Calculated properties

Formula  Functional  Remark  Valence band lineup (film measured from the substrate) [eV]  Conduction band lineup (film measured from the substrate) [eV]
orthorhombic SrHfO<sub>3</sub>(001)/rhombohedral Ba<sub>2</sub>BiSbO<sub>6</sub>(10-14) heterojunction  r2SCAN+rVV10 with HSE06 band edges  -  -1.63  1.41
C2/m Gd3BiO3(100) on F-43m TiCoSb(110)  r2SCAN+rVV10 with HSE06 band edges  4f levels left out  0.96  0.19
orthorhombic BaTiO<sub>3</sub>(010)/orthorhombic Sr<sub>2</sub>PdO<sub>3</sub>(001) heterojunction  r2SCAN+rVV10 with HSE06 band edges  -  -2.09  -0.61
F-43m ZnTe(100) on P4/nmm NaMgAs(001)  r2SCAN+rVV10 with HSE06 band edges  -  0.06  0.34
P42/mnm GeO2(100) on Aea2 Si2CN4(100)  r2SCAN+rVV10 with HSE06 band edges  -  -1.85  -3.87
rhombohedral GeTe(11-20)/rhombohedral BaGeF<sub>6</sub>(01-12) heterojunction  r2SCAN+rVV10 with HSE06 band edges  -  5.78  -2.07
monoclinic YNbO<sub>4</sub>(22-1)/orthorhombic Cu<sub>2</sub>CdSiS<sub>4</sub>(010) heterojunction  r2SCAN+rVV10 with HSE06 band edges  -  -2.43  0.39
monoclinic La<sub>2</sub>SiO<sub>5</sub>(010)/cubic ZnTe(110) heterojunction  r2SCAN+rVV10 with HSE06 band edges  -  -2.11  2.10
P-4m2 Ga2AsP(001) [zincblende (100)] on F-43m BeTe(100), fit 2  hybrid DFT (HSE06)  not checked against measurements  -0.34  -0.96
Pm-3m SrTiO3(110) on R3m RbIO3(11-20)  r2SCAN+rVV10 with HSE06 band edges  -  -0.06  -0.31
cubic Dy<sub>2</sub>O<sub>3</sub>(110)/cubic Cs<sub>2</sub>PbCl<sub>6</sub>(110) heterojunction  r2SCAN+rVV10 with HSE06 band edges  4f levels left out  1.43  4.50
orthorhombic BaPdS<sub>2</sub>(110)/hexagonal BeO(10-10) heterojunction  r2SCAN+rVV10 with HSE06 band edges  -  4.11  -4.28